Simulation summary

ZrN (zirconium nitride) (Fm-3m), vacancy-assisted Os migration, on the Zr sublattice, in a pair with one Zr vacancy by DFT (r2SCAN) (remark: a structure wasn't relaxed in its final electronic state) -> q_Bader(Os) at the transition state -0.14 e, Os magnetic moment at the saddle point 0 μB, relaxation volume at the saddle point 4.9 Å³, closest Os-N contact in the saddle-point configuration 1.99 Å
IrSi (iridium monosilicide) (Pnma), migration of the Os interstitial, short axis b, intermediate axis a, long axis c by DFT (r2SCAN) -> net atomic charge of Os from Bader analysis, lowest-energy state -1.47 e, m_Os, lowest-energy state 0 μB, defect relaxation volume in the ground state 21.2 Å³, closest Os-Si contact in the lowest-energy structure 2.29 Å, closest Os-Ir contact in the lowest-energy structure 2.55 Å